* cubic CsTaF3 [Pm-3m, No. 221]: HSE06 (remark: doubtful: a missing or small moment may come from starting with too little spin, or none) calculated energy band gap 0.00 eV
* tetragonal Cs2SrF4 [I4/mmm, No. 139], +1% isotropic strain within the (001) plane: HSE06 calculated energy band gap 7.55 eV
* Pt3Zn2Sb [P-3m1], on the lattice of Rh3Zn2Sb: LDA calculated energy band gap 0.00 eV
* tetragonal CsK4CuO2S [P4/mmm, No. 123], using the RbK4CuO2S cell parameters: PBEsol calculated energy band gap 1.31 eV
* triclinic Mg4Zn2Te3S3 [P1, No. 1]: HSE06 calculated energy band gap 2.74 eV
* orthorhombic ordered Mg0.5Zn0.5O [Cmmm, No. 65]: TASK calculated energy band gap 3.80 eV; vs experimental value: Mg0.5Zn0.5O (alloy): band gap = 4.5 eV (film, metastable solid solution)
* Rh2Ge [P-62m], on the lattice of Pd2Ge: LDA calculated energy band gap 0.00 eV
* orthorhombic RbLi2F3 [Immm, No. 71]: r2SCAN calculated energy band gap 8.24 eV